cubic Nb (space group Im$\bar{3}$m), Mo_Nb at the 1/2⟨111⟩ edge dislocation, Burgers vector 1/2⟨111⟩, line along ⟨112⟩, glide plane (110), one defect per 8.0 Å of line
functional: PBEsol
d$_{NN}$(Mo) at the dislocation core: 2.50 Å
Löwdin charge on Mo at the dislocation core: 0.08 e
distance of the lowest-energy site from the dislocation core centre: 1.9 Å
Voronoi excess volume of its most favourable core site before segregation: -3.3 %

cubic Si (space group Fd$\bar{3}$m), Mo dopant on the Si lattice site at the Shockley partial with 30° between its line and Burgers vector, Burgers vector 1/6⟨112⟩, line along ⟨110⟩, glide plane (111), core structure: glide set, with its core atoms paired along the line, one defect per 15.4 Å of line
functional: r²SCAN
shortest interatomic distance to Mo at the core in charge state 0: 2.38 Å
Löwdin atomic charge of Mo at the dislocation core (defect charge state 0): 0.23 e
local magnetic moment of Mo at the dislocation core, charge state 0 (Hirshfeld partitioning): 0.06 μ_B
distance from the dislocation core center to the most stable site, q = 0: 1.5 Å
excess Voronoi volume of its most stable site in the clean dislocation core, for charge state 0: 1.1 %